{"formula": "Mg₂Y₃Ag", "sg": "P4/mmm", "case": "on the lattice of Mg2Sc3Ag", "xc": "optB88-vdW", "density of states within about 0.2 eV of the Fermi level [states/eV per atom]": 0.838}
{"formula": "Hg₂Be₄S₃Se₃", "sg": "P3m1", "xc": "PBEsol", "volume [Å³/atom]": 19}
{"formula": "InTlBi₂", "sg": "I4̄2d", "xc": "PBEsol", "volume [Å³/atom]": 39}
{"formula": "Ta₄NbTiC₃", "sg": "P3m1", "xc": "MACE-MPA-0 (machine-learned potential)", "bulk modulus [GPa]": 249}
{"formula": "Ga₅PAsSb₃", "sg": "R3m", "case": "on the lattice of In5PAsSb3", "xc": "r2SCAN", "lowest optical phonon at the zone centre (negative if imaginary) [cm⁻¹]": 35.99}
{"formula": "NaHgInBr6", "sg": "P312", "xc": "PET-OMat-S+D3(BJ) (machine-learned potential)", "lowest optical phonon at the zone centre (negative if imaginary) [cm⁻¹]": 12.62}
{"formula": "hexagonal diamond elemental silicon", "sg": "P6₃/mmc", "case": "+1% uniaxial strain along [0001]", "xc": "HSE06", "theoretical smallest direct gap [eV]": 1.818, "measured": "unstrained Si (Fd-3m): smallest direct gap = 3.3 eV (298 K)"}
{"formula": "Cd₄Sn₂SeTe₅", "sg": "P3m1", "xc": "mBEEF", "volume [Å³/atom]": 28}
{"formula": "TiPtSi", "sg": "F4̄3m", "case": "at 4 GPa", "xc": "PBEsol", "lowest optical phonon at the zone centre (negative if imaginary) [cm⁻¹]": 269.1, "mean lattice thermal conductivity at 300 K [W/(m K)]": 36.97, "mean lattice thermal conductivity at 300 K with a single isotope of each element [W/(m K)]": 38.80}
{"formula": "Cs₂AcLaS₄", "sg": "P2/m", "xc": "HSE06", "formation energy [eV/atom]": -2.1}
{"formula": "Ca₃Cd₂Cu₂As₄", "sg": "P3̄m1", "xc": "PBEsol", "remark": "doubtful: the gap is so narrow that the bands may be inverted", "mean electron effective mass [m_e]": 0.80}
{"formula": "K₂RuO₂F", "sg": "P3̄m1", "xc": "HSE06", "formation energy [eV/atom]": -1.6}